{"formula": "a-SiO2 (free OH termination) + 1.4 HF(ads)/nm² in a rearranged geometry", "case": "periodic surface cell, 1.45 nm² in area", "xc": "r²SCAN+rVV10", "remark": "a rebuilt layer, which a real surface needn't reach; one patch of a glass that a learned potential made", "mean Bader charge (added F bonded to 1 Si) [e]": -0.86, "mean F-Si bond length (added F bonded to 1 Si) [Å]": 1.568}